DFT results

compound	space group	functional	G [GPa]	Young modulus [GPa]	measured
calcite CaCO3	R-3c	DFT-r2SCAN	34	89	shear modulus 31.8 GPa, Young's modulus 84.3 GPa (calcite)